Simulation summary

With DFT (r2SCAN), we obtain for Mg2PdCuGe2 (magnesium palladium copper germanide) in Ibam a reflectance dip wavelength of 470 nm and a reflectivity at the dip of 27 %.